Simulation summary

Q: What does PBE give for monoclinic AlBP2 (No. 6) (uniaxially strained by +0.5% along [001])?
A: The directionally averaged hole effective mass (harmonic mean) is 0.364 mₑ, the energy relative to the unstrained structure is 0.247 meV per atom and the uniaxial stress (tension positive) is 1.151 GPa.